With HSE06@PBE, we obtain for a 2D slab of HfSSe in P3m1 (2L) (remark: doubtful) a conduction band minimum below the vacuum level of 4.74 eV.
Calculations on a 2D slab of BN in P-6m2 (3L) with optB88-vdW yield a cleavage energy E_cl of 0.56 J m⁻².